monoclinic LiSbSe2 (Cm) by DFT-PBE -> theoretical smallest valence-to-conduction band gap at the same k-point 0.194 eV
PtFe (R-3m), -2% biaxial strain in the (0001) plane by MACE-MPA-0 (machine-learned potential) (remark: not the ground state) -> strain energy per atom 11.94 meV per atom, mean in-plane stress σ∥ (positive = tensile) -7.160 GPa
trigonal W3SnS7Se (P3m1) by DFT-r2SCAN (remark: doubtful: it includes the strain energy of another functional's geometry) -> formation energy from the elements -0.60 eV/atom
tetragonal MnNiO2 (I41/amd) by DFT-PBE -> average volume per atom 10.1 Å^3/atom